DFT results

1. Cs2RbIr3S6 [#8]: TM formation energy from the elements -0.72 eV atom⁻¹